| Formula | System | Method | Remark | Core-level Ga 2p binding-energy shift (relative to its element's mean in the defect-free film) [eV] |
|---|---|---|---|---|
| amorphous InGaZnO₄ | Ga atom (neighbours O at 1.79, 1.83 and 1.88 Å; H at 1.64 Å; nearest metal Ga at 2.94 Å; 1.64 Å from the defect) at an O vacancy holding one H (charge -1; as H on metal; the missing O was bonded to 1 In, 2 Ga and 1 Zn; nearest metals Zn at 1.8 Å, Ga at 2.2 Å, Ga at 2.4 Å, In at 2.5 Å and Ga at 2.9 Å) | r²SCAN ΔSCF | not checked against measurements; a learned potential made the glass; it may ionize in a larger cell; metals trap two of the electrons, and in HSE06 such forms are almost never as stable as charge +1; includes a lasting rearrangement of the glass; without the cell's charged background, about 0.2 eV higher per unit of positive charge | -0.01 |